DFT results

Task: estimate the HSE06 result for monoclinic In₂Ga₃AlNP₅ (Cm) (remark: doubtful: it includes the strain energy of another functional's geometry).
Answer: mixing enthalpy with respect to Cm In₅AlNP₅ and Cm Ga₅AlNP₅ -11.33 meV per atom